DFT results

Q: What does PET-MAD-S 1.6 (machine-learned potential) give for Cu₂SiTe₃ [Cm, No. 8]?
A: The Hill shear modulus is 24.11 GPa, the Hill-averaged Young's modulus is 63.29 GPa, the ν (Hill average) is 0.312, the aggregate compressional wave velocity VP is 3.938 km s⁻¹, the aggregate shear-wave velocity VS is 2.057 km s⁻¹ and the Debye temperature from elastic constants is 230.9 K.

Task: estimate the MACE-MPA-0 (machine-learned potential) result for CaNd2Ni4Ga2 [C2/m].
Answer: Hill shear modulus 29.85 GPa, Hill-averaged Young's modulus 79.23 GPa, maximum phonon frequency at Γ (simulation cell) 245.4 cm^-1, ν (Hill average) 0.327, aggregate compressional wave velocity VP 4.146 km s⁻¹ and aggregate shear-wave velocity VS 2.101 km s⁻¹

Task: estimate the PET-MAD-S 1.6 (machine-learned potential) result for 211 MAX phase Hf₂AlC.
Answer: Hill shear modulus 112.9 GPa, Hill-averaged Young's modulus 263.9 GPa, c11 291.4 GPa, c12 49.65 GPa, c13 65.91 GPa and c33 250.2 GPa

Task: estimate the PET-MAD-S 1.6 (machine-learned potential) result for LiGaS₂ (lithium gallium sulfide) [I4̄2d, No. 122].
Answer: Hill shear modulus 23.54 GPa, Hill-averaged Young's modulus 60.43 GPa, c11 66.29 GPa, c12 30.52 GPa, c13 39.88 GPa and c33 66.47 GPa

Q: What does SG4 give for SnGe₃STe₂Se [P1, No. 1]?
A: The Hill shear modulus is 27.34 GPa, the Hill-averaged Young's modulus is 68.95 GPa, the maximum phonon frequency at Γ (simulation cell) is 200.2 cm^-1, the ν (Hill average) is 0.261, the aggregate compressional wave velocity VP is 3.747 km s⁻¹ and the aggregate shear-wave velocity VS is 2.131 km s⁻¹.

Task: estimate the PET-OMat-S (machine-learned potential) result for Eu₂ZnIn₃ [Cm, No. 8].
Answer: Hill shear modulus 25.11 GPa, Hill-averaged Young's modulus 62.41 GPa, maximum phonon frequency at Γ (simulation cell) 154.4 cm^-1, excess enthalpy over a mechanical mixture of Imma EuIn₂ and Imma EuZn₂ -11.85 meV per atom, ν (Hill average) 0.242 and aggregate compressional wave velocity VP 3.187 km s⁻¹

Q: What does PET-OMat-S (machine-learned potential) give for HfZr₃Ni₄Au₂ [Amm2, No. 38]?
A: The Hill shear modulus is 56.77 GPa, the Hill-averaged Young's modulus is 151.4 GPa, the maximum phonon frequency at Γ (simulation cell) is 255.6 cm^-1, the excess enthalpy over a mechanical mixture of P4/mbm Hf₂Ni₂Au and P4/mbm Zr₂Ni₂Au is 1.208 meV per atom, the ν (Hill average) is 0.333 and the aggregate compressional wave velocity VP is 4.558 km s⁻¹.

Q: What does DFT-HSE06 give for Pb₂TiSnO₆ [P4/mmm, No. 123]?
A: The Hill shear modulus is 96.97 GPa, the Hill-averaged Young's modulus is 247.4 GPa, the c11 is 318.1 GPa, the c12 is 118.3 GPa, the c13 is 119.5 GPa and the c33 is 302.4 GPa.

Task: estimate the SevenNet-l3i5 (machine-learned potential) result for MgZn₂SSe₂ [Cm, No. 8].
Answer: Hill shear modulus 19.80 GPa, Hill-averaged Young's modulus 53.16 GPa, ν (Hill average) 0.343, aggregate compressional wave velocity VP 4.511 km s⁻¹, aggregate shear-wave velocity VS 2.207 km s⁻¹ and Debye temperature from elastic constants 257.7 K

Task: estimate the MACE-MPA-0 (machine-learned potential) result for Co₃Pt₄Ni [I4/mmm, No. 139].
Answer: Hill shear modulus 102.1 GPa, Hill-averaged Young's modulus 267.2 GPa, c11 345.9 GPa, c12 192.6 GPa, c13 186.1 GPa and c33 284.6 GPa

Task: estimate the EAM (force field) result for Pd₂AuCu₂ [Cmcm, No. 63] (remark: doubtful: it relaxed to a cell whose proportions differ from the given one's by over 8%).
Answer: Hill shear modulus 39.63 GPa, Hill-averaged Young's modulus 109.3 GPa, maximum phonon frequency at Γ (simulation cell) 219.1 cm^-1, excess enthalpy over a mechanical mixture of I4/mmm Au₃Cu₂ and I4/mmm Pd₃Cu₂ -3.515 meV per atom, ν (Hill average) 0.379 and aggregate compressional wave velocity VP 4.013 km s⁻¹

Q: What does MACE-MPA-0 (machine-learned potential) give for ThNpO₂Se₂ [Imma, No. 74]?
A: The Hill shear modulus is 43.20 GPa, the Hill-averaged Young's modulus is 113.3 GPa, the maximum phonon frequency at Γ (simulation cell) is 471.8 cm^-1, the excess enthalpy over a mechanical mixture of P4/nmm NpOSe and P4/nmm ThOSe is 36.44 meV per atom, the ν (Hill average) is 0.311 and the aggregate compressional wave velocity VP is 3.998 km s⁻¹.

Q: What does PET-OMAD-S+D3(BJ) (machine-learned potential) give for Sn5SiN8 [R-3m]?
A: The Hill shear modulus is 107.0 GPa, the Hill-averaged Young's modulus is 271.1 GPa, the maximum phonon frequency at Γ (simulation cell) is 775.7 cm^-1, the excess enthalpy over a mechanical mixture of Fd3̄m Si₃N₄ and Fd3̄m Sn₃N₄ is 78.50 meV per atom, the ν (Hill average) is 0.267 and the Vickers hardness predicted by an empirical model is 16.16 GPa.

Q: What does PET-OMat-S (machine-learned potential) give for CoNiCu₃ [I4mm, No. 107]?
A: The Hill shear modulus is 65.37 GPa, the Hill-averaged Young's modulus is 172.8 GPa, the c11 is 277.0 GPa, the c12 is 74.50 GPa, the c13 is 135.6 GPa and the c33 is 207.0 GPa.

Task: estimate the PET-OMAD-S (machine-learned potential) result for SnGe₄S₂Te₃ [R3m, No. 160].
Answer: Hill shear modulus 20.63 GPa, Hill-averaged Young's modulus 52.90 GPa, c11 85.77 GPa, c12 24.99 GPa, c13 29.26 GPa and c33 43.29 GPa

Q: What does SOGGA give for MgTa₂Se₂S₂ [Pnnm, No. 58]?
A: The Hill shear modulus is 54.87 GPa, the Hill-averaged Young's modulus is 136.0 GPa, the maximum phonon frequency at Γ (simulation cell) is 428.4 cm^-1, the excess enthalpy over a mechanical mixture of Pnnm MgTa₂S₄ and Pnnm MgTa₂Se₄ is 7.546 meV per atom, the ν (Hill average) is 0.239 and the aggregate compressional wave velocity VP is 4.559 km s⁻¹.